Computed values

According to DFT (PBEsol), the neutral Oᵢ defect in Al₈IrHf₂ (space group P4/mmm) (33-atom host supercell, chemical potentials taken from the elemental phases) has an E_form of -3.16 eV.

According to r2SCAN meta-GGA, the (100) face of CuPd₃Fe (space group Cmcm) (7.8-Å-thick slab) has a net magnetic moment μ of 0.87 μB per atom.

According to MS1, the (010) face of ScAsTe (space group Pnma) (7.8-Å-thick slab) has an electron affinity of 4.19 eV.

At the optB88-vdW level, the neutral Vac_As defect (next to 2 Hf, 3 La and 1 Zn) in HfZnLaAs₃ (space group P2₁/m) (24-atom host supercell, chemical potentials taken from the elemental phases) (remark: doubtful: it includes the strain energy of another functional's geometry) shows an E_form of 2.31 eV.

According to HLE16, the (110) face of ZnHgSe₂ (space group I4̄2d) (6.3-Å-thick slab) has a computed minimum direct band gap of 2.032 eV.

According to r2SCAN meta-GGA, Si substituting for S in PtS (space group P42/mmc) (1 in 16) has a substitutional energy of 1.98 eV.

According to r2SCAN+rVV10, I substituting for Te (site 1 of 3) in ZrTe3 (space group P21/m) (1 in 24) has a substitutional energy of -0.40 eV.

According to HSE06 hybrid DFT, Al₂PtSrSi (space group Fmm2) has a density of states N(E) averaged over approximately EF ± 0.4 eV of 0.279 states/eV per atom.

According to HSE06 hybrid DFT, Co₂ZrSc (space group Fm3̄m) (remark: doubtful) has a density of states N(E) averaged over approximately EF ± 0.4 eV of 0.370 states/eV per atom and a largest atomic spin magnetic moment of 1.576 μB.

According to DFT (PBEsol), the In_Sn defect in SnAg₂BeS₄ (space group I4̄) (1/4 substitution) has a substitutional energy of 0.26 eV.

According to DFT-LDA, a (11-20) film of PbTe (about 11 Å thick, with Hg for the outermost Pb) has an ionization energy of 5.04 eV.

According to r2SCAN meta-GGA, the (101̄0) face of Ga₅PtSc₃ (space group P6̄2m) (22.9-Å-thick slab) has an average distance from each atom to its closest neighbor of 2.636 Å, a film thickness (nucleus to nucleus) of 21.79 Å and a closest atom–atom distance of 2.546 Å.